Computed values

Q: What does LDA give for tetragonal IrNb₃Ru₂ in P4/mmm, no. 123?
A: The energy of formation is -0.3 eV/atom.

Task: estimate the r2SCAN result for orthorhombic AgKPdSr in Amm2, no. 38.
Answer: energy of formation -0.2 eV/atom

Q: What does LDA give for rhombohedral Hg₄PbSe₂Te₃ in R3m, no. 160?
A: The energy of formation is -0.1 eV/atom.

Q: What does SevenNet-0 (machine-learned potential) give for orthorhombic AgLi₂Pd₃Sc₆ in Immm, no. 71?
A: The energy of formation is -0.5 eV/atom.

Q: What does PBEsol+D3 give for Mg4Hg2Te3S3 in P1?
A: The energy of formation is -0.8 eV/atom.

Task: estimate the optB88-vdW result for monoclinic Si₆TiVW in P2, no. 3 (remark: doubtful: it includes the strain energy of another functional's geometry).
Answer: energy of formation -0.3 eV/atom

Task: estimate the r2SCAN result for hexagonal CeHS in P6₃/mmc, no. 194.
Answer: energy of formation -1.7 eV/atom

Task: estimate the PET-MAD-S 1.6 (machine-learned potential) result for monoclinic AlBGaInSb₄ in Pm, no. 6.
Answer: energy of formation 0.0 eV/atom

Q: What does PET-OMAD-S (machine-learned potential) give for In6GaPAs6 in R3m?
A: The energy of formation is -0.2 eV/atom.

Q: What does SevenNet-0 (machine-learned potential) give for orthorhombic BiGa₄PSb₂ in Pmm2, no. 25?
A: The energy of formation is -0.1 eV/atom.

Q: What does LDA give for cubic MgPt₂Y in Fm3̄m, no. 225?
A: The energy of formation is -1.0 eV/atom.

Q: What does mBEEF give for Ge2SeS in Cm (remark: doubtful: it includes the strain energy of another functional's geometry)?
A: The energy of formation is -0.2 eV/atom.

Q: What does PET-OMat-S+D3(BJ) (machine-learned potential) give for orthorhombic Ba₂Br₅SbSr₂ in Immm, no. 71?
A: The energy of formation is -2.1 eV/atom.

Q: What does r2SCAN give for orthorhombic AgBr₄H₂Rb in I222, no. 23?
A: The energy of formation is -0.8 eV/atom.

Q: What does revTPSS give for orthorhombic ordered PbSe₀.₂₅Te₀.₇₅ in Cmmm, no. 65 (remark: doubtful: it includes the strain energy of another functional's geometry)?
A: The energy of formation is -0.4 eV/atom.

Task: estimate the r2SCAN result for tetragonal ordered MgS₀.₅Se₀.₅ in P4̄m2, no. 115.
Answer: energy of formation -1.1 eV/atom

Task: estimate the PET-MAD-S 1.6 (machine-learned potential) result for In3GaAs3Sb in Pm.
Answer: energy of formation -0.3 eV/atom

Task: estimate the PET-MAD-S 1.6 (machine-learned potential) result for monoclinic CdHg₂MgS₄ in Pm, no. 6.
Answer: energy of formation -0.7 eV/atom

Q: What does SevenNet-0 (machine-learned potential) give for orthorhombic Ni₂W in Immm, no. 71?
A: The energy of formation is -0.2 eV/atom.

Task: estimate the PBEsol result for orthorhombic ordered In₀.₂Al₀.₈Sb in Imm2, no. 44.
Answer: energy of formation -0.1 eV/atom

Task: estimate the r2SCAN result for tetragonal AgSnZr in I4mm, no. 107.
Answer: energy of formation -0.1 eV/atom

Task: estimate the GAM result for Cu2HgIn2Se5 in Cm.
Answer: energy of formation -0.3 eV/atom

Q: What does PBEsol give for ZrPtSn in F-43m?
A: The energy of formation is -1.1 eV/atom.

Task: estimate the PBEsol result for hexagonal AlC₂PV₄ in P6̄m2, no. 187.
Answer: energy of formation -0.7 eV/atom